Computed values

Q: What does DD-r2SCANH with spin-orbit coupling give for PbCdB2O6 (R-3)?
A: The smallest vertical gap relative to the band gap E_g, both from DD-r2SCANH is 0.53 eV.

Q: What does r2SCAN give for the (0001) face of Sc5Ge3 (P63/mcm)?
A: The work function Φ is 2.63 eV.